DFT results

Compound, Symmetry, System, Method, Remark, Result
SiI2N(CH3)2 adsorbed on the Si-terminated (112) surface of tetragonal MoSi2, -, -, rev-vdW-DF2, -, q_ads (Bader) -0.48 e; adsorption-induced work function change at a coverage of one adsorbate per 1.24 nm² -0.53 eV; highest unscaled harmonic adsorbate frequency ω_max 3048 cm-1
amorphous In-Ga-Zn oxide (In:Ga:Zn = 5:1:6), -, "O atom (bonded to 3 In and 1 Zn; 2.58 Å from the defect) at an O vacancy holding one H (charge +1; as H on metal; the missing O was bonded to 1 In, 1 Ga and 1 Zn; nearest metals Zn at 1.8 Å, Ga at 2.0 Å, In at 2.7 Å, Zn at 3.3 Å and Zn at 3.4 Å)", r2SCAN meta-GGA, "not checked against measurements; a learned potential made the glass; without the cell's charged background, about 0.2 eV higher per unit of positive charge; with the core hole its sign may differ", initial-state O 1s binding energy relative to the average for oxygen in the defect-free film 0.78 eV; initial-state O 1s core-level binding energy shift relative to the same atom in the defect-free structure 0.10 eV
C_O with added F near the a-HfO2/a-In2O3 interface, -, "within non-crystalline In2O3, 6.4 Å from interface no. 1", r2SCAN meta-GGA, one site in one model; shallow levels aren't counted; includes a wider rearrangement of the stack, stable charge q between the valence and conduction band edges of a-In2O3 3 e
amorphous In-Ga-Zn oxide (In:Ga:Zn = 1:3:2), -, "O atom (bonded to 1 In and 2 Ga at 1.85 to 2.14 Å) (the higher in coupling of 2 such), defect-free, quenched sample 7", LAK on r2SCAN geometries, such values missed their lab check; a learned potential made the glass, ¹⁷O quadrupolar coupling constant C_Q 5.39 MHz
dissociative electron attachment to gas-phase NiI producing Ni⁻ and I, -, -, PBE0-D3(BJ)//ωB97X-D3(BJ), "not checked against measurements; includes a large, rough spin-orbit shift", thermochemical onset at 0 K 1.85 eV
B-Ta2O5, C2/c, "C on O's site, on the 8f site with 2 Ta neighbours at a mean 1.92 Å", r2SCAN with HSE06 band edges, the host's gap is unsure, (4+/2+) thermodynamic transition level above the valence band edge 2.95 eV; (4+/2+) thermodynamic transition level below the conduction band edge 1.79 eV; (2+/1+) thermodynamic transition level above the valence band edge 3.23 eV; (2+/1+) thermodynamic transition level below the conduction band edge 1.51 eV
EtSH adsorbed on bare AlN(10-10), -, "coverage 1.08 per nm², reacted: split into C2H5S (on Al) and H (on N), 1 S-H bond opened", ωB97M-V//r2SCAN+rVV10, not checked against measurements; other products may be lower, energy change on reactive adsorption of the gas-phase molecule (negative if exothermic) -3.10 eV
gas-phase reaction W(CO)5(N2) → W(CO)5 + N2, -, -, PBE0-D3(BJ), this method missed its lab check, enthalpy of bond dissociation at 298 K 104.8 kJ mol⁻¹; entropy of reaction at 298 K and 1 bar 146 J/(mol K)
Nb4CoP, "P4/mcc, No. 124", structure optimized with r2SCAN, HSE06 hybrid DFT, -, "ρ₀λ product along a (constant mean free path approximation) 39.7 ×10⁻¹⁶ Ω m²; (ρ₀λ)_c, constant mean free path 30.1 ×10⁻¹⁶ Ω m²; ρλ (constant λ, from direction-averaged σ) 35.9 ×10⁻¹⁶ Ω m²"
solid Hf(C16H36N4P2)(Me)2 (C16H36N4P2 has SMILES CC(C)(C)[N-]P1N(C(C)(C)C)P([N-]C(C)(C)C)N1C(C)(C)C), -, "molecular crystal, space group P212121, 4 formula units per primitive cell, an ordered model of a disordered crystal", rev-vdW-DF2, -, mean Hf-N bond length 2.186 angstrom; mean Hf-C bond length 2.231 angstrom; minimum intermolecular C–H distance 2.76 angstrom; min. intermol. H-H dist. 2.20 angstrom; minimum intermolecular P–H distance 3.04 angstrom
4H-SiC, P63mc, "interstitial Co, in its lowest form at each charge", r2SCAN meta-GGA, not checked against measurements, "relaxation volume (charge state -1, electron reservoir at the VBM) 8.1 Å^3; relaxation volume (charge state -1, electron reservoir at the CBM) 7.8 Å^3; slope of defect formation energy vs. (001) biaxial tensile strain, charge state -1, Fermi level at VBM -172 meV/%; linear coefficient of E_f(ε) for uniaxial stress in the [100] direction, ε > 0 in tension, charge state -1, ε_F at the VBM -69 meV/%"
TiSi (titanium monosilicide), "Pnma, No. 62", "(210)-oriented surface, outer planes as cut: Si2/Ti2/Ti2/Si2 at depths of 0.0/0.1/0.6/0.8 Å, axes: 6.5 × 3.6 × 5.0 Å", rev-vdW-DF2, not checked against measurements, electron work function 4.59 eV
diamond cubic silicon, -, "substitutional C complexed with substitutional Pt, charge -1, spin 1/2, about Cs symmetry, nucleus: Si with 4 Si at 2.35 to 2.39 Å, 5.44 Å from the atom with the most spin", HSE06 hybrid DFT, -, net unpaired spin inside the atomic Voronoi polyhedron 0.018 electrons; net s-electron spin within the atom's projector augmented-wave sphere 0.004 electrons; site-projected net spin of p character (PAW sphere) 0.007 electrons
low-density amorphous InGaZnO4 (4.75 g/cm³), -, "H atom (neighbours Ga at 1.53 Å (which has 3 O); nearest O at 2.86 and 2.91 Å) at interstitial H (charge -1; as H on metal; nearest metals Ga at 1.5 Å, Ga at 3.2 Å and In at 4.0 Å)", LAK on r2SCAN geometries, "such values missed their lab check, which had only other elements; a learned potential made the glass; usually not the lowest form at this charge", ²H QCC (C_Q) 0.086 MHz; electric-field-gradient (EFG) asymmetry η 0.01
gaseous PdCpF, -, name: (cyclopentadienyl)fluoropalladium, B2GP-PLYP-D3(BJ)//ωB97X-D3(BJ), not checked against measurements; a ground state's spin is unsure; spin-contaminated, VIE 8.41 eV
CH2CHC(O)CHCCHC(ads) → CHCHC(O)CHCCHC(ads) + H(ads) on the Ru(0001) surface, -, -, rev-vdW-DF2, not checked against measurements, ΔE_r (each adsorbed species calculated separately) -0.26 eV
a-InGaO (In:Ga = 3:1), -, "H atom (of a hydroxyl; nearest O at 0.982 and 1.81 Å; its O has In at 2.10 Å (which has 5 O), In at 2.24 Å (6 O)) at interstitial H (charge -1; as a hydroxyl; nearest metals In at 2.5 Å, In at 2.5 Å, In at 2.8 Å, In at 3.0 Å and In at 3.1 Å)", HSE06 on r2SCAN geometries, "such values missed their lab check, which had only other elements; a learned potential made the glass; it may ionize in a larger cell; metals trap two of the electrons, and in HSE06 such forms are almost never as stable as charge +1; includes a lasting rearrangement of the glass", ²H QCC (C_Q) 0.240 MHz; electric-field-gradient (EFG) asymmetry η 0.10
gas-phase dissociative ionization e⁻ + InMe2(OPh) → InMe(OPh) + CH3⁺ + 2 e⁻, -, -, r2SCAN-D4//ωB97X-D3(BJ), not checked against measurements, thermochemical onset at 0 K 12.53 eV
"vacancy-compensated Al-doped Pca2₁ Hf0.5Zr0.5O2, Al on 6.25% of cation sites and vacancies on 1.56% of O sites", -, "(001)-oriented film, ε = 0% (biaxial), one Hf15Zr15Al2O63 special quasirandom structure, monodomain, x1 along the long cell axis, x3 along P referenced to fluorite", DFT-LDA, not checked against measurements, e33 -1.29 C/m2; e31 -1.05 C/m2; e32 -1.42 C/m2; e15 -0.16 C/m2; e24 0.96 C/m2
zinc-blende gallium phosphide, "F-43m, No. 216", Al interstitial defect, r2SCAN meta-GGA, the guest may have taken a host atom's site, Bader charge of the Al atom in charge state +1 2.21 e
LuPd2Si2, I4/mmm, -, r2SCAN + Boltzmann transport, this method missed its lab check, "phonon-limited electrical resistivity along a at 673 K 53.0 μΩ·cm; ρ_c(673 K), phonon-limited 22.9 μΩ·cm; phonon-limited electrical resistivity at 673 K, averaged over directions 36.9 μΩ·cm"
2H-molybdenum diselenide, -, "Cl incorporated on the Se sublattice, each chemical potential set to the energy per atom of the pure element", rev-vdW-DF2 with HSE06 band edges, not checked against measurements, formation energy for E_F in the middle of the band gap 0.32 eV; lowest-formation-energy charge state at midgap 1 e
Mo5Si3 (pentamolybdenum trisilicide), "I4/mcm, No. 140", complex of one Si atom on an Mo site and one Mo vacancy, r2SCAN + transition-state theory with r2SCAN vibrations, this method missed its lab check on diffusion in compounds; a lower path may exist, "lg D of the defect itself, ⊥ c, 300 °C, D in cm² s⁻¹ -37.2"
a-GaZnO (Ga:Zn = 1:2), -, "O atom (bonded to 1 Ga and 2 Zn at 1.83 to 1.97 Å), non-defective cell, melt-quench realization 1", HSE06 on r2SCAN geometries, such values missed their lab check; a learned potential made the glass, ¹⁷O quadrupolar coupling constant C_Q 3.90 MHz